Calculated properties

AsInPd₅ (P4/mmm, no. 123), +1% biaxial strain in the (001) plane by GGA-PBE => volume per atom 17 Å³/atom
wurtzite magnesium selenide, +3% biaxial strain in the (11-20) plane by HSE03 => calculated minimum direct band gap 3.164 eV; vs experiment: unstrained MgSe (zincblende, F-43m): band gap 4.0 eV
CHf₃N₂ (P6₃22, no. 182), +0.8% biaxial strain in the (0001) plane by r²SCAN => strain perpendicular to the (0001) plane -0.245 %
Al₆VY (Cmcm, no. 63), Amm2 order with 100% unlike pairs by PET-OMAD-S (machine-learned potential) => formation enthalpy -0.2 eV/atom